First-principles data

r2SCAN meta-GGA gives Ti6C4As (space group Cmcm) a mean atoms-in-molecules (AIM) basin volume for Ti of 9.2 Å³, a mean atoms-in-molecules (AIM) basin volume for C of 13.3 Å³ and a mean atoms-in-molecules (AIM) basin volume for As of 22.7 Å³.
HSE06 hybrid DFT predicts that In1 Mg1 Rh1 Zr1 (space group F4̄3m, cubic) has a calculated direct band gap of 1.57 eV and a calculated band gap in the presence of spin-orbit coupling of 0.71 eV.
r2SCAN meta-GGA gives Al1 Fe6 Ta5 (space group Immm, orthorhombic) a magnetic moment of 0.0 μB/atom.
r2SCAN+rVV10 gives Ca4 S2 Sb1 (space group Cmcm, orthorhombic) a mean Bader effective charge QB of Ca of 1.40 e, a mean Bader effective charge QB of Sb of -2.08 e and a mean Bader effective charge QB of S of -1.58 e.
r2SCAN+rVV10 predicts that Be1 Rb4 Sb2 (space group R3̄m, rhombohedral) has a Rb 4p PDOS per atom integrated over occupied states of 6.0, a Rb 4p-band center vs. VBM (occupied states) of -11.87 eV, a Sb 5s PDOS per atom integrated over occupied states of 1.6, a Sb 5s-band center vs. VBM (occupied states) of -7.87 eV, a Sb 5p PDOS per atom integrated over occupied states of 4.4 and a Sb 5p-band center vs. VBM (occupied states) of -0.79 eV.
r2SCAN meta-GGA predicts that Ge2 Ir1 La1 Ru1 (space group I4̄m2, tetragonal) has a mean atoms-in-molecules (AIM) basin volume for La of 20.9 Å³, a mean atoms-in-molecules (AIM) basin volume for Ru of 18.5 Å³, a mean atoms-in-molecules (AIM) basin volume for Ir of 21.4 Å³ and a mean atoms-in-molecules (AIM) basin volume for Ge of 16.5 Å³.
r2SCAN+rVV10 predicts that N2 Se2 Sn1 (space group C2/m, monoclinic) has an E_f of -0.3 eV/atom.
r2SCAN meta-GGA predicts that O4 Pd1 Zn2 (space group Imma, orthorhombic) has a second-order elastic constant C44 of 74.1 GPa, a second-order elastic constant C55 of 61.6 GPa and a second-order elastic constant C66 of 39.9 GPa.
r2SCAN meta-GGA gives Ir1 Pd2 Y5 (space group Pbam, orthorhombic) a L* (CIELAB colour) of 76, a color coordinate a* of 1, a b* coordinate in CIELAB colour space of 17 and a CIELAB chroma C* of 17.
r2SCAN meta-GGA predicts that Al4 Au1 Ge2 Sc1 (space group R3̄m, rhombohedral) has a G of 52.8 GPa, an E of 133 GPa, a Poisson ratio of 0.26, a density ρ of 5.45 g/cm^3, a modulus of hydrostatic compression of 92.5 GPa and a universal elastic anisotropy (AU) of 0.22.
r2SCAN meta-GGA gives As2 Ge1 Y4 (space group I4̄2d, tetragonal) a D(EF) of 0.55 per eV per atom.
r2SCAN+rVV10 predicts that Cs3 P1 S7 Sn1 (space group P1̄, triclinic) has a ΔE(VB1–VB2) of 0.01 eV.